First-principles data

La2AgSi (Fm-3m) / MS-PBEl / volume: 26 Å³/atom
stannite Cu2ZnSiTe4 (I-42m, tetragonal), -2.4% (100) biaxial strain / DFT (r2SCAN) / volume: 26 Å³/atom
KZrO3 (C2/m, monoclinic) / DFT-PBEsol / volume: 14 Å³/atom
TiHfN2 (R-3m) / SCAN+rVV10 / volume: 10 Å³/atom
L12 FePd3 (Pm-3m, cubic) / hybrid DFT (HSE06) / volume: 14 Å³/atom
YRhAuAg (Pmmm, orthorhombic) / DFT (r2SCAN) / volume: 18 Å³/atom
Cs2AgAs (Cmcm, orthorhombic), +3% (001) biaxial strain / r2SCAN+D4 / volume: 38 Å³/atom
CuGeTe (Pmn21, orthorhombic) / WC / volume: 21 Å³/atom